DFT results

We ran PBEsol, harmonic on half-Heusler lithium zinc antimonide (element: Sb) and found that its softest optical mode frequency at q = 0 in GGA-PBEsol (negative if unstable) is 154 cm^-1, its PBEsol wavenumber of the highest mode at q = 0 with no LO-TO correction is 292 cm^-1, its PBEsol frequency of the softest cell-doubling mode (negative values denote imaginary modes) is 36 cm^-1, its most negative imaginary-mode wavenumber calculated with the PBEsol functional (0 if none) is 0 cm^-1, its maximum lattice vibrational frequency at the PBEsol level is 330 cm^-1 and its mean vibrational frequency calculated with the PBEsol functional is 173 cm^-1.